compound; symmetry; theory; remark; result
Ni₂RhSi₄; R-3m; r2SCAN meta-GGA; -; "11 component of the elastic stiffness tensor in Voigt notation 254 GPa; 12 component of the elastic stiffness tensor in Voigt notation 174 GPa; 13 component of the elastic stiffness tensor in Voigt notation 97.2 GPa; 33 component of the elastic stiffness tensor in Voigt notation 364 GPa; 44 component of the elastic stiffness tensor in Voigt notation 104 GPa; 14 component of the elastic stiffness tensor in Voigt notation 18.2 GPa"
Li3PmBi2S6; C2/m; HSE06 hybrid DFT; 4f levels left out; calculated band gap 2.7 eV
Nb₃W; Fm-3m; r2SCAN meta-GGA; -; "unscreened intraband plasma energy 8.56 eV; lowest plasmon frequency 11.67 eV; plasmonic figure of merit −ε′/ε″ at 633 nm 0.12; solar absorptivity of the opaque material 32 %; luminous transmittance T_lum for a 10 nm thin film 20 %; average interband contribution to Im(ε) in the 800–2500 nm range 15"
TiNb₅C₆; C2/m; r2SCAN meta-GGA; -; "11 component of the elastic stiffness tensor in Voigt notation 577 GPa; 12 component of the elastic stiffness tensor in Voigt notation 156 GPa; 13 component of the elastic stiffness tensor in Voigt notation 180 GPa; 22 component of the elastic stiffness tensor in Voigt notation 580 GPa; 23 component of the elastic stiffness tensor in Voigt notation 180 GPa; 33 component of the elastic stiffness tensor in Voigt notation 553 GPa"
BaAu₅In; I-4m2; r2SCAN meta-GGA; -; bulk modulus B 89 GPa
K₂WOCl₅; I4mm; r²SCAN+U+rVV10; -; "energy above the ground-state hull 0.0 meV per atom; volumetric mass density 3.39 g/cm^3"
V₈Ir; I4/mmm; r2SCAN meta-GGA; -; volume per atom 13 Å³/atom
BaCa₃Pt; I4mm; r²SCAN+rVV10; -; "barium electric field gradient (Vzz) -1.63 ×10²¹ V/m²; asymmetry parameter of the electric field gradient at Ba 0.00; magnitude of the Ba quadrupole coupling constant 9.27 MHz; highest Ba NQR frequency 4.64 MHz"